GdCu3Mn4O12 (space group Im-3) was studied in r²SCAN+U, where its g(EF) equals 0.14 per eV per atom.

YZrRh (space group Pnma, No. 62) was studied in DFT-r2SCAN, where its g(EF) equals 0.89 per eV per atom.

Within DFT-r2SCAN, Fe2CoPdN (space group P4/mmm, No. 123) is found to have a g(EF) of 0.53 per eV per atom.

LuOs3B2 (space group P6/mmm, No. 191) was studied in DFT-r2SCAN, where its g(EF) equals 0.45 per eV per atom.

Within DFT-r2SCAN, W5RuPt4 (space group P4/mmm) is found to have a g(EF) of 0.56 per eV per atom.

Ni4In (space group I4/m, No. 87) was studied in DFT-r2SCAN, where its g(EF) equals 1.00 per eV per atom.

Ni5PtSn2 (space group I4/mmm) was studied in DFT-r2SCAN, where its g(EF) equals 0.43 per eV per atom.

Sr2AgN (space group Cmcm, No. 63) was studied in DFT-r2SCAN, where its g(EF) equals 0.092 per eV per atom.

Mn2Co2NiPtGa2 (space group P-4m2, No. 115) was studied in DFT-r2SCAN, where its g(EF) equals 0.26 per eV per atom.

IrBrCl3 (space group Cc, No. 9) was studied in r²SCAN+rVV10, where its g(EF) equals 0.31 per eV per atom.

Within DFT-r2SCAN, Zr3CdH (space group Pm-3m, No. 221) is found to have a g(EF) of 0.40 per eV per atom.

Y2ZnGa9 (space group P4/mmm) was studied in DFT-r2SCAN, where its g(EF) equals 0.30 per eV per atom.

Within r²SCAN+rVV10, ZrTe4 (space group P4/mcc, No. 124) is found to have a g(EF) of 0.24 per eV per atom.

Within DFT-r2SCAN, GdNiC2 (space group Amm2, No. 38) is found to have a g(EF) of 0.25 per eV per atom.

Within DFT-r2SCAN, Ba2Pd7ZnP3 (space group I-4m2, No. 119) is found to have a g(EF) of 0.48 per eV per atom.

Within DFT-r2SCAN, Sc2Cu4Zn5 (space group Fmmm, No. 69) is found to have a g(EF) of 0.36 per eV per atom.